Calculations on the (110) surface of NbTaC$_{2}$ (P4/mmm) (6.6 Å film) with DFT (r2SCAN) (remark: doubtful: it includes the strain energy of another functional's geometry) yield a surface energy of 1.53 J m-2. Calculations on Al$_{4}$As$_{3}$P (P$\bar{4}$3m) with DFT-PBE yield an electron band mass of 0.31 mₑ. Calculations on Al$_{2}$Ga$_{3}$InN$_{6}$ (Pm) with hybrid DFT (HSE06) yield a calculated maximum bandgap in the neighbourhood of the Fermi energy of 2.703 eV and a calculated electronic gap between occupied and empty levels of 2.703 eV. With DFT-PBE, we obtain for W incorporated on the Hf sublattice (next to 2 C and 4 N) in Hf$_{3}$C$_{2}$N (I4/mmm) (1 in 15) (remark: doubtful: it includes the strain energy of another functional's geometry) an energy of substitution of 3.28 eV. Calculations on neutral interstitial H in Ni$_{2}$GeSi (Pmm2) (32-atom cell) with DFT-PBE yield a maximum displacement of a host atom from its unrelaxed position of 0.278 Å. With DFT (LDA), we obtain for PbMg$_{5}$ (P$\bar{6}$2m) a calculated bandgap energy of 0.00 eV. With HSE03, we obtain for AlAs₃GaIn₃N₂ (Cm, monoclinic) (remark: doubtful: it includes the strain energy of another functional's geometry) an energy relative to the composition-weighted average of In$_{3}$Al$_{2}$N$_{2}$As$_{3}$ and In$_{3}$Ga$_{2}$N$_{2}$As$_{3}$ in their Cm forms of -15.75 meV atom⁻¹. Calculations on a neutral Mn monovacancy in ilmenite-type NiMnO$_{3}$ (40-atom cell, from the pure elements) with DFT-PBEsol (remark: doubtful) yield an E$_{form}$ of 5.72 eV. Calculations on In incorporated on the Hf sublattice in a sheet of TiHfS$_{2}$Se$_{2}$ (16.7% In) with DFT-PBE yield an electron work function of 5.78 eV. With DFT (LDA), we obtain for PdPt3 (Pm-3m) a calculated bandgap energy of 0.00 eV. With DFT (r2SCAN), we obtain for AlGa$_{2}$Sb$_{3}$ (Imm2) a calculated lowest direct bandgap of 0.947 eV. With PBEsol+D3(BJ), we obtain for the (100) surface of rutile germanium oxide (6.7 Å film) an IP of 8.45 eV. With PBE+D3(BJ), we obtain for a sheet of γ-InSe (R3m) (3 layers) an IP of 5.47 eV. With optB88-vdW, we obtain for the (010) surface of FeMoP (Pnma) (7.3 Å film) an electron work function of 4.50 eV. Calculations on a neutral Fe monovacancy (next to 8 Fe) in Fe$_{5}$Mn$_{3}$ (Im$\bar{3}$m) (32-atom cell, Fe-rich) with MACE-MPA-0 (machine-learned potential) yield an E$_{form}$ of 1.91 eV. With SevenNet-l3i5 (machine-learned potential), we obtain for a neutral O monovacancy in zinc(II) oxide (F$\bar{4}$3m) (32-atom cell, Zn-rich) an E$_{form}$ of 1.13 eV.